Calculated properties

We ran DD-PBE0 on HSE06 geometries on the point defect Ru_{Hf} in m-HfO₂ (charge -3, spin 1/2, about C1 symmetry, nucleus: O with 3 Hf at 2.02 to 2.12 Å, 2.99 Å from the atom with the most spin) (remark: this charge is never the stable one) and found that its a_iso(¹⁷O) is -11.5 MHz, its axial component of the ¹⁷O hyperfine tensor, (A∥ − A_iso)/2 is -3.28 MHz, its oxygen-17 quadrupole coupling constant (QCC) is 1.08 MHz and its Voronoi atomic spin population ρ is 0.026 electrons.
We ran binary-encounter-Bethe (BEB) theory on Hartree-Fock orbitals with an ωB97M-V threshold on gaseous Si2F6 (name: hexafluorodisilane) (remark: not checked against measurements) and found that its electron-impact ionization rate constant (Maxwellian EEDF, Te = 2 eV) is 1.8e-17 m³/s, its electron-impact ionization rate constant (Maxwellian EEDF, Te = 3 eV) is 2.7e-16 m³/s, its electron-impact ionization rate constant (Maxwellian EEDF, Te = 5 eV) is 3.4e-15 m³/s and its electron-impact ionization rate constant (Maxwellian EEDF, Te = 10 eV) is 3.2e-14 m³/s.